## Fe3Co4 [No. 107]
DFT (PBEsol) results
a-axis length: 2.778 angstrom
c-axis lattice parameter: 19.67 angstrom

## Ru3Al [No. 225], neutral point defect V_Ru (next to 4 Al and 4 Ru), supercell of 32 atoms
DFT (LDA) results
N(E) within ~0.4 eV of EF: 1.151 states/eV per atom

## Suzuki phase Na6MnCl8
DFT (LDA) results
magnetization M: 0.3 Bohr magnetons per atom

## MgZnO2 [No. 160], (11-20) face, t_film = 4.9 Å
DFT (PBE) results
specific surface energy: 1.1 J/m^2

## Ta2MoCo [No. 225], (110) face, t_film = 8.9 Å
DFT (PBE) results
mean NN distance: 2.634 angstrom
height difference between the highest and lowest nuclei in the film: 6.600 angstrom
minimum nearest-neighbour distance: 2.554 angstrom

## TiTa2Al9 [No. 12]
PET-OMAD-S (machine-learned potential) results
θD from elastic constants: 506.6 K

## K5Sr2Bi3 [No. 139]
PET-OMat-S (machine-learned potential) results
Voigt–Reuss–Hill shear modulus: 8.38 GPa
modulus of elasticity (Hill average): 20.95 GPa
elastic stiffness coefficient c11: 25.53 GPa
elastic stiffness coefficient c12: 9.90 GPa
elastic stiffness coefficient c13: 8.51 GPa
elastic stiffness coefficient c33: 21.67 GPa

## Ge3N4 [I-43d], neutral F interstitial, 28-atom cell
DFT (LDA) results
total spin magnetic moment of the cell: 1 Bohr magnetons
highest spin moment of any atom: 0.087 Bohr magnetons

## LuRu2Si2 [No. 139], neutral point defect Lu_Ru, 25-atom cell, chemical potentials of the pure elements
DFT (r2SCAN) results
remark: doubtful: it includes the strain energy of another functional's geometry
ΔEf: 2.6 eV

## In3GaTe2Se2 [No. 8]
hybrid DFT (HSE06) results
calculated band gap Eg: 0.8 eV

## Zn4SO3 [P-43m], neutral O vacancy, 32-atom cell, from the pure elements
DFT (PBEsol) results
remark: doubtful: it includes the strain energy of another functional's geometry
ΔEf: 4.0 eV

## Ta5MoC6 [No. 12], (100) face, t_film = 4.7 Å
DFT (r2SCAN) results
remark: doubtful: it includes the strain energy of another functional's geometry
specific surface energy: 3.5 J/m^2

## NiBr2 [R-3m], sheet, 3 layers
DFT (LDA) results
conduction band minimum below the vacuum level: 5.7 eV

## Mg2GeSiN4 [No. 7], point defect O_N (site 3 of 4), 1-in-16 replacement
PW91 results
calculated max. energy gap near EF: 2.020 eV
calculated HOMO-LUMO gap: 0.115 eV

## InGaNAs [No. 160]
PET-MAD-S 1.6 (machine-learned potential) results
mean atomic volume: 19 Å3/atom

## TaNbN [No. 157], point defect O_N (site 2 of 2), 1-in-9 replacement
MACE-MPA-0 (machine-learned potential) results
energy of substitution: 0.2 eV